At the r2SCAN level, tetragonal Li₁₁Ir₇Pt₄Ga₂₂ (No. 139) shows a density of 10.17 g/cm³, an energy above competing phases of 9 meV/atom, a cohesive energy of 4.04 eV/atom and a states at Fermi level of 0.32 per eV per atom.